Computed values

In12Ga7Sn intermetallic (No. 148) was studied in r²SCAN, where its distance to the convex hull equals 98 meV per atom.
Within r²SCAN, V4AuAl3 intermetallic (No. 71) is found to have a distance to the convex hull of 119 meV per atom.
Experimentally, PuSb (Fm-3m) has a formation enthalpy of -150 kJ/mol (298 K). Experimentally, PuSb (fcc, Fm-3m) has a density of 9.86 g/cm³. PuSb (plutonium antimonide) (No. 123) was studied in r2SCAN+rVV10, where its distance to the convex hull equals 39 meV per atom, its cohesion energy equals 4.17 eV atom⁻¹, its density of states at the Fermi energy equals 1.06 per eV per atom, its band-structure Sommerfeld coefficient γ_band equals 4.98 mJ/(mol K²), its ρ_calc equals 11.33 g/cm^3 and its heat of formation with spin-orbit effects included equals -0.868 eV atom⁻¹.
Ba6In5N (barium indium nitride) (No. 167) was studied in r²SCAN, where its distance to the convex hull equals 0.0 meV per atom, its cohesion energy equals 3.05 eV atom⁻¹, its density of states at the Fermi energy equals 0.27 per eV per atom and its band-structure Sommerfeld coefficient γ_band equals 7.7 mJ/(mol K²).
Rb2BiF6 (rubidium bismuth fluoride) (No. 14) was studied in r²SCAN, where its distance to the convex hull equals 64 meV per atom, its cohesion energy equals 3.62 eV atom⁻¹, its ρ_calc equals 4.47 g/cm^3 and its heat of formation with spin-orbit effects included equals -2.548 eV atom⁻¹.
Within r²SCAN, Cl2 F8 Rb1 (No. 12) is found to have a distance to the convex hull of 46 meV per atom, a cohesion energy of 2.04 eV atom⁻¹ and a ρ_calc of 2.94 g/cm^3.
Within r²SCAN, Ca5Sn2Bi intermetallic (No. 140) is found to have a distance to the convex hull of 0.0 meV per atom, a cohesion energy of 3.26 eV atom⁻¹ and a heat of formation with spin-orbit effects included of -0.849 eV atom⁻¹.
Dy3Co11B4 (dysprosium cobalt boride) (No. 191) was studied in r²SCAN, where its distance to the convex hull equals 32 meV per atom, its density of states at the Fermi energy equals 0.47 per eV per atom and its band-structure Sommerfeld coefficient γ_band equals 19.8 mJ/(mol K²).
Within r2SCAN+rVV10, Cs5Re2N6 (cesium rhenium nitride) (No. 15) is found to have a distance to the convex hull of 41 meV per atom, a cohesion energy of 4.21 eV atom⁻¹, a ρ_calc of 5.77 g/cm^3 and a heat of formation with spin-orbit effects included of -0.453 eV atom⁻¹.
In7Bi intermetallic (No. 139) was studied in r²SCAN, where its distance to the convex hull equals 65 meV per atom.
Within r²SCAN, InSnP14 (indium tin phosphide) (No. 62) is found to have a distance to the convex hull of 50 meV per atom.
Ti3Te4 (titanium telluride) (No. 12) was studied in r²SCAN, where its distance to the convex hull equals 0.0 meV per atom, its density of states at the Fermi energy equals 0.63 per eV per atom, its band-structure Sommerfeld coefficient γ_band equals 10.36 mJ/(mol K²) and its ρ_calc equals 6.09 g/cm^3.
Sc5Nb2C5 (scandium niobium carbide) (No. 12) was studied in r²SCAN, where its distance to the convex hull equals 119 meV per atom, its cohesion energy equals 6.51 eV atom⁻¹, its density of states at the Fermi energy equals 0.39 per eV per atom, its band-structure Sommerfeld coefficient γ_band equals 11.2 mJ/(mol K²) and its ρ_calc equals 4.80 g/cm^3.
Within r²SCAN, Bi6 La1 O20 P4 (No. 2) is found to have a distance to the convex hull of 27 meV per atom, a cohesion energy of 4.94 eV atom⁻¹ and a heat of formation with spin-orbit effects included of -2.018 eV atom⁻¹.
Within r²SCAN, Ba12Pd6Sn intermetallic (No. 204) is found to have a distance to the convex hull of 41 meV per atom, a cohesion energy of 3.24 eV atom⁻¹, a density of states at the Fermi energy of 0.66 per eV per atom and a band-structure Sommerfeld coefficient γ_band of 29.6 mJ/(mol K²).
La6RhBr10 (lanthanum rhodium bromide) (No. 2) was studied in r2SCAN+rVV10, where its distance to the convex hull equals 38 meV per atom, its cohesion energy equals 4.62 eV atom⁻¹ and its ρ_calc equals 4.82 g/cm^3.
Within r2SCAN+rVV10, CaSb2 (Pnma) is found to have a distance to the convex hull of 3 meV per atom.
MgIn2Sn (P4/mmm) was studied in r²SCAN, where its distance to the convex hull equals 88 meV per atom.
Within r2SCAN+rVV10, BaMgSb2 (barium magnesium antimonide) (No. 129) is found to have a distance to the convex hull of 11 meV per atom.
Within r²SCAN, Sm2Co5Ga2 intermetallic (No. 166) is found to have a distance to the convex hull of 105 meV per atom.
Within r²SCAN, Ba3ReN4 (barium rhenium nitride) (No. 31) is found to have a distance to the convex hull of 99 meV per atom, a cohesion energy of 4.98 eV atom⁻¹, a ρ_calc of 6.00 g/cm^3 and a heat of formation with spin-orbit effects included of -0.866 eV atom⁻¹.
TiWMn2 intermetallic (No. 123) was studied in r²SCAN, where its distance to the convex hull equals 44 meV per atom.
Ce3Si2 (cerium silicide) (No. 127) was studied in r²SCAN, where its distance to the convex hull equals 17 meV per atom.
Ce2 Cl1 H2 P1 (No. 164) was studied in r²SCAN, where its distance to the convex hull equals 11 meV per atom.